Computed values

the reactant complex of the gas-phase ligand exchange Al(CH3)2Cl + Al(CH3)2Cl → Al(CH3)Cl2 + Al(CH3)3, singlet by ωB97X-D3(BJ) → Al-C internuclear distance for the bond broken in going from reactants to products 1.94 Å, Mayer bond order of the Al–C bond broken in the reaction 1.13, Al-Cl internuclear distance for the bond broken in going from reactants to products 2.30 Å, Mayer bond order of the Al–Cl bond broken in the reaction 0.62, Al-Cl bond distance (bond that forms during the reaction) 2.30 Å, Al-Cl Mayer bond order (bond formed by the reaction) 0.62
rutile stannic oxide, Al replacing Sn, charge -1, atom: O with 1 Al at 1.95 Å and 2 Sn at 2.04 to 2.06 Å, 2.0 Å from the defect by r2SCAN meta-GGA → ground-state q_Bader(O) -1.37 e, Bader charge difference Δq of O (defective minus pristine crystal) -0.08 e
the gas-phase dissociative electron attachment e⁻ + GeBr2I2 → GeBrI2⁻ + Br by CCSD(T)//ωB97X-D3(BJ) (remark: not checked against measurements) → thermochemical threshold E_th(0 K) -0.83 eV
Cs single atom + V_S(top) in free-standing 1H-TaS2 monolayer by rev-vdW-DF2 (remark: the same calculation in r2SCAN+rVV10 missed its lab check; a site away from the opening is lower) → E_sheet + E_free atom − E_sheet+atom at the most stable site 3.37 eV, E_f at the lowest-energy site (μ_Cs = bulk Cs) -2.65 eV, energy of the most strongly bound site measured from the adatom state on the pristine sheet 0.24 eV